HF₂⁻-mediated Ge–Si bond scission in the SiGe model cluster GeH(SiH₃)F-SiH₃ in water, microsolvated by 3 extra waters, 1 mol/L etchant, associative route, not the most favorable path found
functional: ωB97M-V/C-PCM//B3LYP-D4
remark: this method missed its lab check; ωB97M-V's barriers for Ge and SiGe are far above those from measured etch rates
activation free energy at 25 °C (largest rise from the reactants or any earlier minimum): 145.9 kJ/mol

OH⁻-mediated Si–Ge bond scission in the SiGe model cluster SiH(SiH₃)₂-GeH₃ in water, plus 3 explicit H2O, etchant conc. 1 M, proceeding associatively
functional: PBE0-D3(BJ)/SMD//B3LYP-D4
remark: this method missed its lab check; ωB97M-V's barriers for Ge and SiGe are far above those from measured etch rates
activation free energy at 25 °C (largest rise from the reactants or any earlier minimum): 62.7 kJ/mol
per-bond log10 TST rate (rate in s⁻¹) for 1 M etchant at T = 25 °C: 1.8

aqueous cleavage of the Sb-O bond of Sb(OH)2-OSb(OH)2 (a cluster model of the native oxide of a III-V compound of Sb) by OH⁻, plus 3 explicit H2O, etchant conc. 1 M, proceeding associatively
functional: ωB97M-V/SMD//B3LYP-D4
remark: this method missed its lab check
activation free energy at 25 °C (largest rise from the reactants or any earlier minimum): 26.1 kJ/mol
per-bond log10 TST rate (rate in s⁻¹) for 1 M etchant at T = 25 °C: 8.2
log10 of the dilute-limit bimolecular TST rate constant per bond in M⁻¹ s⁻¹ at 25 °C: 8.2

aqueous cleavage of the Si-C bond of SiF-CH2 at a corner of the cage Si4(CH2)6, whose other corners bear H (a cluster model of SiC) by acid hydrolysis with H3O⁺, microsolvated by 3 extra waters, 1 mol/L etchant, direct reaction without forming an adduct, not the most favorable path found
functional: PBE0-D3(BJ)/SMD//B3LYP-D4
remark: this method missed its lab check; rough, as a constrained structure stands in for a saddle; probably too high, as the hydronium must stay beside the bond
activation free energy at 25 °C (largest rise from the reactants or any earlier minimum): 195.3 kJ/mol

aqueous oxidation of the Si-H bond of Si(SiH3)(NH2)(OH)-H (a cluster model of silicon with nitrogen) by HO2⁻, alternative path (not the lowest found) via multi-step oxidation, 3 extra explicit waters, 1 M etchant
functional: LC-ωPBE-D3(BJ)/SMD//B3LYP-D4
remark: this method missed its lab check; rough, as a constrained structure stands in for a saddle
activation free energy at 25 °C (largest rise from the reactants or any earlier minimum): 83.0 kJ/mol

Si–N bond cleavage in the silicon nitride cluster model Si(NH₂)₂(OH)-NHSiH₃ by F⁻ with NH₄⁺ in aqueous solution, 3 extra explicit H2O, [preassociated etchant] = 1 M, associative mechanism
functional: r2SCAN-D4/SMD//B3LYP-D4
remark: this method missed its lab check; probably overstates the barrier, as another protonated group would leave first; ωB97M-V's Si-N barriers are far below those from measured etch rates
activation free energy at 25 °C (largest rise from the reactants or any earlier minimum): 43.1 kJ/mol
log10 of the reaction rate per bond in 1/s from the Eyring equation at 25 °C with the preassociated etchant complex at 1 M: 5.2

cleavage of the Ge–Sn bond by aqueous F⁻ in the GeH₃-SnH₃ cluster model of GeSn, with 3 extra water molecules treated explicitly, 1 mol L⁻¹ etchant, direct pathway involving no adduct
functional: r2SCAN-D4/SMD//B3LYP-D4
remark: this method missed its lab check
activation free energy at 25 °C (largest rise from the reactants or any earlier minimum): 131.4 kJ/mol
per-bond log10 TST rate (rate in s⁻¹) for 1 M etchant at T = 25 °C: -10.2

aqueous cleavage of the Si-O bond of Si(OH)2-O in the ring Si(OH)2O(Si(OH)2O)3 (a cluster model of SiO2) by HF2⁻, microsolvated by 3 extra waters, 1 mol/L etchant, associative route, not the most favorable path found
functional: r2SCAN-D4/SMD//B3LYP-D4
remark: this method missed its lab check
activation free energy at 25 °C (largest rise from the reactants or any earlier minimum): 52.4 kJ/mol

aqueous oxidation of the Si-Si bond of Si(SiH3)(NH2)(OH)-SiH3 (a cluster model of silicon with nitrogen) by peracetic acid, reactants plus 3 explicit H2O, etchant conc. 1 M, multistep oxidative route
functional: ωB97M-V/C-PCM//B3LYP-D4
remark: this method missed its lab check
activation free energy at 25 °C (largest rise from the reactants or any earlier minimum): 51.4 kJ/mol
per-bond log10 TST rate (rate in s⁻¹) for 1 M etchant at T = 25 °C: 3.8

aqueous cleavage of the In-O bond of In(OH)2(H2O)-OSn(OH)3 (a cluster model of an oxide of In, Ga, Zn or Sn, such as IGZO or ITO) by HF2⁻, 3 extra explicit H2O, [etchant] = 1 M, incoming ligand coordinates to the metal first
functional: PBE0-D3(BJ)/SMD//B3LYP-D4
remark: this method missed its lab check; rough, as its top isn't a saddle; the metal has fewer neighbors than in many solids, so may react far more easily than its film; the metal may hold too few waters; ωB97M-V's barriers on metals are below measured ones; forms with a further bridge, which can be much lower, were left out
activation free energy at 25 °C (largest rise from the reactants or any earlier minimum): 28.5 kJ/mol
per-bond log10 TST rate (rate in s⁻¹) for 1 M etchant at T = 25 °C: 7.8

aqueous cleavage of the Sb-O bond of Sb(OH)2-OSb(OH)2 (a cluster model of the native oxide of a III-V compound of Sb) by water, pure water, 3 explicit water molecules added, associative alternative to the lowest pathway identified
functional: PBE0-D3(BJ)/SMD//B3LYP-D4
remark: this method missed its lab check; rough, as a constrained structure stands in for a saddle
activation free energy at 25 °C (largest rise from the reactants or any earlier minimum): 70.0 kJ/mol

oxidation of the Si–C bond in SiF₃-CH₃ (a cluster model of a low-k organosilicate dielectric) by aqueous H₂SO₅, 3 more explicit waters, c(etchant) = 1 mol/L, etchant preassembled, oxidation in multiple steps
functional: r2SCAN-D4/SMD//B3LYP-D4
remark: this method missed its lab check; B3LYP-D4 and ωB97M-V disagree, so the saddle may be misplaced
activation free energy at 25 °C (largest rise from the reactants or any earlier minimum): 97.6 kJ/mol
log10 of the reaction rate per bond in 1/s from the Eyring equation at 25 °C with the preassociated etchant complex at 1 M: -4.3